Formula; Space group; Theory; Result
Sc3ZnGa; Cmcm; DFT (r2SCAN); "plasma frequency 2.98 eV; root-mean-square Fermi velocity 3.39 ×10⁵ m/s; ρ_0 × λ 21.2 ×10⁻¹⁶ Ω m²; ω_p,min 1.64 eV; maximum plasma energy ħω_p 3.50 eV; electrical resistivity times electron mean free path (ρ·λ) for transport along the best axis 15.9 ×10⁻¹⁶ Ω m²"
CuC10N2H8Cl4; No. 2; r²SCAN+rVV10; "average Bader volume of N 12.0 Å^3; average Bader volume of H 5.8 Å^3; average Bader volume of Cu 10.7 Å^3; average Bader volume of C 10.1 Å^3; average Bader volume of Cl 30.1 Å^3"
C32H16Cl2GeN8; No. 2; r²SCAN with spin–orbit coupling; r2SCAN gap with SOC 1.07 eV
La3RhGa3Si2; No. 189; DFT (r2SCAN); "main component V_zz of the EFG tensor at Ga -8.97 ×10²¹ V/m²; η of the EFG at Ga 0.11; Ga quadrupolar coupling magnitude 37.1 MHz; frequency of the uppermost Ga NQR line 18.6 MHz; main component V_zz of the EFG tensor at Si -5.63 ×10²¹ V/m²; η of the EFG at Si 0.00"
CsHF; No. 139; r²SCAN+rVV10; VB1–VB2 splitting 0.00 eV
HfZr12In3; No. 123; DFT (r2SCAN); bulk modulus B_0 98 GPa
K2CaEuSb2; No. 115; r²SCAN+rVV10; "conduction-band density-of-states effective mass 1.1 m0; N_C (300 K) 3.1e+19 cm⁻³; energy distance to the next-lowest conduction band with the same spin orientation 0.00 eV; splitting between the top valence band and the next same-spin band 0.00 eV"
MgCoGe; Pnma; DFT (r2SCAN); "plasma frequency 1.58 eV; root-mean-square Fermi velocity 2.01 ×10⁵ m/s; ρ_0 × λ 43.0 ×10⁻¹⁶ Ω m²; ω_p,min 1.41 eV; maximum plasma energy ħω_p 1.74 eV; electrical resistivity times electron mean free path (ρ·λ) for transport along the best axis 38.6 ×10⁻¹⁶ Ω m²"
Rb2NaCaBr5; No. 36; r²SCAN+rVV10; "energy above the convex hull 33 meV atom⁻¹; cohesive energy 3.42 eV per atom; crystallographic density D_x 3.50 g cm⁻³"
Fe2CuGa; P4/mmm; DFT (r2SCAN); N(E_F) 0.44 per eV per atom
Pd5CdP; No. 123; DFT (r2SCAN); calculated bandgap energy 0.00 eV
PbFePuO6; No. 163; r²SCAN+U; "m_e* in the ab plane 12 m0; m_e*[001] 4.5 m0"